## (110)-oriented GaAs whose outermost Ga atoms each carry one OH and whose outermost As atoms each carry one H, surface O atom (bonded to Ga, and to Si of the adsorbate; 0.1 Å below the adsorbate-free surface's top heavy atom) beside the adsorbed product of the step O-H* + SiH3(NiPr2) → O-SiH3* + HNiPr2, θ = 0.74 nm⁻²
r²SCAN+rVV10 results
remark: the surface is metastable, as it has a lower form; the product may have lower forms
bond length d(O-Ga): 1.82 Å
O–Si bond length to the adsorbate: 1.62 Å

## α-GaN, (O_{N} + Fᵢ) complex, charge state 0, Cs symmetry
PBEsol at r²SCAN's lattice results
shortest O–Ga bond length at the defect (72-site supercell, single k-point): 1.870 Å
shortest F–Ga bond length at the defect (72-site supercell, single k-point): 1.920 Å